Calculations on MoYGe (space group P4/nmm) with HSE06 yield a DOS near EF (about ±0.2 eV) of 0.437 states/eV per atom, a spin polarization near the Fermi level of -43.77 % and a max. atomic spin moment ms of 0.197 μ_B.
With r2SCAN+SOC, we obtain for Ru2W2CN (space group Imm2) (on the lattice of Ti2Ru2CN) a DOS near EF (about ±0.2 eV) of 0.594 states/eV per atom.
With PBEsol, we obtain for PdRb2F5 (space group P4/mmm) (at 7.5 GPa) a DOS near EF (about ±0.2 eV) of 0.062 states/eV per atom.
With LDA, we obtain for GaIn2NSb2 (space group P3m1) (+3% biaxial strain in the (11-20) plane, other dimensions held) a DOS near EF (about ±0.2 eV) of 0.236 states/eV per atom, an E(ε) − E(0) of 18.51 meV atom⁻¹ and a ⟨σ∥⟩ (tension positive) of 3.621 GPa.
Calculations on AlAuTa2 (space group Cmm2) (on the lattice of Ta2AuZn) with TM yield a DOS near EF (about ±0.2 eV) of 0.503 states/eV per atom and a Fermi velocity averaged over the Fermi surface of 3.999 10⁵ m/s.
Calculations on GaNi2Cd (space group P4/mmm) (on the lattice of MgNi2Ga) with r2SCAN yield a DOS near EF (about ±0.2 eV) of 0.510 states/eV per atom, a Fermi velocity averaged over the Fermi surface of 5.635 10⁵ m/s, a direction-averaged Drude plasma frequency of 6.626 eV, an in-plane Drude plasma frequency of 6.808 eV, a bare c-axis plasma frequency ωp,c of 6.247 eV and a ρ × λ (directional average) of 7.552 10⁻¹⁶ Ω m².
With rMS-RPBEl, we obtain for Cu2IrTi (space group P4/mmm) a DOS near EF (about ±0.2 eV) of 0.833 states/eV per atom and a Fermi velocity averaged over the Fermi surface of 2.792 10⁵ m/s.
Calculations on Pt2SSe3 (space group Cm) with LDA yield a DOS near EF (about ±0.2 eV) of 0.141 states/eV per atom.
With r2SCAN-L, we obtain for Mg2Pd3Sn (space group P-3m1) a DOS near EF (about ±0.2 eV) of 0.353 states/eV per atom.
Calculations on Cu4Pt2Ba (space group I4/mmm) with vdW-DF-cx yield a DOS near EF (about ±0.2 eV) of 0.391 states/eV per atom.
Calculations on In2Ag2MgSr (space group P-3m1) (+1.5% shear strain between [1-100] and [0001]) with HISS+SOC yield a DOS near EF (about ±0.2 eV) of 0.354 states/eV per atom, an E(ε) − E(0) of 0.303 meV atom⁻¹ and a τ of 0.254 GPa.
Calculations on Co2CaSi2 (space group I4/mmm) with TM yield a DOS near EF (about ±0.2 eV) of 0.386 states/eV per atom.
Calculations on Pd2ScSi2 (space group I4/mmm) with WC yield a DOS near EF (about ±0.2 eV) of 0.568 states/eV per atom.
With PBEsol, we obtain for AuPtSr2 (space group Amm2) a DOS near EF (about ±0.2 eV) of 0.384 states/eV per atom and a Fermi velocity averaged over the Fermi surface of 6.007 10⁵ m/s.
With LDA, we obtain for CaPb2SbBr2Cl (space group P4/mmm) a DOS near EF (about ±0.2 eV) of 0.195 states/eV per atom.
Calculations on Al3GaNb2 (space group R-3m) with PBEsol yield a DOS near EF (about ±0.2 eV) of 0.568 states/eV per atom.
Calculations on InTi3N (space group Pmmm) (on the lattice of Zr3InN) with r2SCAN yield a DOS near EF (about ±0.2 eV) of 0.775 states/eV per atom, a direction-averaged Drude plasma frequency of 2.674 eV and a ρ × λ (directional average) of 19.39 10⁻¹⁶ Ω m².
With HSE06, we obtain for V3Si (space group P4/mmm) a DOS near EF (about ±0.2 eV) of 0.540 states/eV per atom and a Fermi velocity averaged over the Fermi surface of 3.132 10⁵ m/s.
Calculations on Mo2Ir (space group I4/mmm) with LDA (VWN) yield a DOS near EF (about ±0.2 eV) of 0.582 states/eV per atom and a Fermi velocity averaged over the Fermi surface of 5.402 10⁵ m/s.
Calculations on AgCo2Y (space group P4/mmm) (on the lattice of ScCo2Ag) with HSE06 yield a DOS near EF (about ±0.2 eV) of 0.304 states/eV per atom, a spin polarization near the Fermi level of -80.44 % and a max. atomic spin moment ms of 1.417 μ_B.
Calculations on Ag5Sn (space group R32) (+3.6% biaxial strain in the (10-10) plane, other dimensions held) with r2SCAN yield a DOS near EF (about ±0.2 eV) of 0.276 states/eV per atom, an E(ε) − E(0) of 26.58 meV atom⁻¹ and a ⟨σ∥⟩ (tension positive) of 5.843 GPa.
With r2SCAN+rVV10, we obtain for AlSr3 (space group P4/mmm) a DOS near EF (about ±0.2 eV) of 0.885 states/eV per atom and a Fermi velocity averaged over the Fermi surface of 3.874 10⁵ m/s.
Calculations on PtRhGe (space group F-43m) with LDA yield a DOS near EF (about ±0.2 eV) of 0.356 states/eV per atom and a Fermi velocity averaged over the Fermi surface of 8.146 10⁵ m/s.
Calculations on AgTi3 (space group Pm-3n) (-2% biaxial strain in the (001) plane) with HSE06 yield a DOS near EF (about ±0.2 eV) of 0.681 states/eV per atom, an E(ε) − E(0) of 9.590 meV atom⁻¹ and a ⟨σ∥⟩ (tension positive) of -5.234 GPa.
Calculations on GaCuZr6 (space group Pm-3) with HSE06 yield a DOS near EF (about ±0.2 eV) of 0.833 states/eV per atom.
With r2SCAN, we obtain for ScCdAg2 (space group P4mm) a DOS near EF (about ±0.2 eV) of 0.613 states/eV per atom, a Fermi velocity averaged over the Fermi surface of 4.465 10⁵ m/s, a direction-averaged Drude plasma frequency of 4.812 eV, an in-plane Drude plasma frequency of 4.739 eV, a bare c-axis plasma frequency ωp,c of 4.954 eV and a ρ × λ (directional average) of 11.80 10⁻¹⁶ Ω m².
Calculations on PbCdS2 (space group P4/mmm) with vdW-DF-cx yield a DOS near EF (about ±0.2 eV) of 0.150 states/eV per atom.
Calculations on Sc2PN (space group P4/mmm) (at 1.5 GPa) with r2SCAN yield a DOS near EF (about ±0.2 eV) of 0.060 states/eV per atom.
Calculations on TaRuNiCu (space group Pmmm) (-1.6% biaxial strain in the (001) plane) with MS0 yield a DOS near EF (about ±0.2 eV) of 0.203 states/eV per atom, a Fermi velocity averaged over the Fermi surface of 4.155 10⁵ m/s, an E(ε) − E(0) of 10.21 meV atom⁻¹ and a ⟨σ∥⟩ (tension positive) of -7.945 GPa.
With HSE06+D3(BJ), we obtain for Pt3Se4Te2 (space group P3m1) (-0.8% uniaxial strain along [11-20]) a DOS near EF (about ±0.2 eV) of 0.230 states/eV per atom, an E(ε) − E(0) of 0.599 meV atom⁻¹ and a uniaxial stress (tension positive) of -1.186 GPa.
With LDA (VWN), we obtain for PtTa5 (space group Cmmm) a DOS near EF (about ±0.2 eV) of 0.782 states/eV per atom.
Calculations on ZnPd2Zr (space group I4/mmm) with HSE06 yield a DOS near EF (about ±0.2 eV) of 0.373 states/eV per atom and a Fermi velocity averaged over the Fermi surface of 2.449 10⁵ m/s.